Computed values

At the ωB97X-D3(BJ) level, the initial complex of TaBr5 with SiH2I2 on the gas-phase ligand-exchange pathway to TaBr4I + SiH2BrI (singlet) shows a r(Ta–Br) of the scissile bond of 2.49 Å, a Mayer bond order of the reaction's scissile Ta–Br bond of 1.05, a r(Si–I) of the scissile bond of 2.45 Å, a Mayer bond order of the reaction's scissile Si–I bond of 1.02, a d(Ta–I) for the bond formed by the reaction of 3.00 Å and a bond order (Mayer) of the Ta–I bond formed on going from reactants to products of 0.47.
According to ωB97X-D3(BJ), an intermediate local minimum on the potential energy surface of the gas-phase protolysis Ta(NH2)Br4 + NH3 → Ta(NH2)2Br3 + HBr (singlet, whose only reacting bonds are the old H-N and the new Ta-N) has a r(Ta–Br) of the scissile bond of 4.14 Å, a Mayer bond order of the reaction's scissile Ta–Br bond of 0.08, a r(H–N) of the scissile bond of 1.06 Å, a Mayer bond order of the reaction's scissile H–N bond of 0.84, a d(Ta–N) for the bond formed by the reaction of 2.24 Å and a bond order (Mayer) of the Ta–N bond formed on going from reactants to products of 0.57.